Calculated properties

Compound; Symmetry; Case; Method; Remark; Axial ⁶³Cu hyperfine coupling b (A∥ = a + 2b) [MHz]
monoclinic HfO2; P21/c; S on O's site next to interstitial Cu, charge +2, spin 1/2, on the O site with 3 Hf at a mean 2.08 Å, about C1 symmetry, nucleus: Cu with 3 O at 1.91 to 1.95 Å, 1 S at 2.25 Å and 2 Hf at 2.60 to 2.61 Å, part of the defect and with the most spin; r²SCAN on HSE06 geometries; "transition-metal guests' couplings missed their lab check; the orbital term is left out, and may be large"; -196
wurtzite ZnO; -; sulfur incorporated on the oxygen sublattice complexed with copper incorporated on the zinc sublattice, charge 0, spin 1/2, about Cs symmetry, nucleus: Cu with 3 O at 1.91 to 2.12 Å and 1 S at 2.22 Å, part of the defect and with the most spin; HSE06 hybrid DFT; "transition-metal guests' couplings missed their lab check; the orbital term is left out, and may be large"; -250